Simulation summary

According to DFT-PBEsol, SnAgAu2 [Amm2] (+4.5% [001] uniaxial strain, lateral dimensions fixed) has an average DOS within approximately ±0.2 eV of the Fermi level of 0.296 states/eV per atom, a strain-induced change in total energy of 12.15 meV per atom and a σ_uniaxial (tensile > 0) of 4.290 GPa.
According to DFT-PBEsol, GaIn2SbAs2 [P3m1] (uniaxial strain ε = -1.6% along [0001]) has an average DOS within approximately ±0.2 eV of the Fermi level of 0.076 states/eV per atom, a strain-induced change in total energy of 1.978 meV per atom and a σ_uniaxial (tensile > 0) of -1.388 GPa.
According to LDA (VWN), CoRuSi2 [P4/mmm] has an average DOS within approximately ±0.2 eV of the Fermi level of 0.425 states/eV per atom and a mean Fermi speed of 4.221 10⁵ m/s.
At the DFT-r2SCAN level, SnWO4 [P4/mmm] shows an average DOS within approximately ±0.2 eV of the Fermi level of 0.663 states/eV per atom.
According to DFT-PBEsol, a two-dimensional structure of MoZrS4 has an average DOS within approximately ±0.2 eV of the Fermi level of 0.579 states/eV per atom.
According to DFT-PBE, a sheet of SiTe2 has an average DOS within approximately ±0.2 eV of the Fermi level of 0.477 states/eV per atom and an average in-plane Young's modulus of the sheet of 13.14 N/m.
According to DFT-PBE, Sc2Ta2GaAs [F222] (+1.6% biaxial strain in the (010) plane, other dimensions held) (remark: doubtful) has an average DOS within approximately ±0.2 eV of the Fermi level of 0.379 states/eV per atom.
At the DFT-PBEsol level, WTaGe2 [P4/mmm] shows an average DOS within approximately ±0.2 eV of the Fermi level of 0.759 states/eV per atom and a mean Fermi speed of 4.908 10⁵ m/s.
According to PW91, a two-dimensional structure of SnVSe4 (+0.75% in-plane biaxial strain) has an average DOS within approximately ±0.2 eV of the Fermi level of 0.534 states/eV per atom, a spin polarisation in the vicinity of the Fermi level of 65.88 %, a largest atomic spin magnetic moment of 1.264 μB, a strain-induced change in total energy of 1.067 meV per atom and an average in-plane stress (tensile positive) of 0.532 N/m.
According to DFT-PBEsol, AgMo [Cmmm] (+2.4% biaxial strain parallel to (010), zero out-of-plane strain) has an average DOS within approximately ±0.2 eV of the Fermi level of 0.725 states/eV per atom, a mean Fermi speed of 5.335 10⁵ m/s, a strain-induced change in total energy of 20.06 meV per atom and an average in-plane stress (tensile positive) of 8.319 GPa.
According to MS2, Al2RhRu [Fm-3m] has an average DOS within approximately ±0.2 eV of the Fermi level of 0.252 states/eV per atom and a mean Fermi speed of 9.025 10⁵ m/s.
According to AM05, MnLiSb2 [P4/nmm] (at the lattice parameters of MgMnSb2) (remark: doubtful) has an average DOS within approximately ±0.2 eV of the Fermi level of 0.613 states/eV per atom.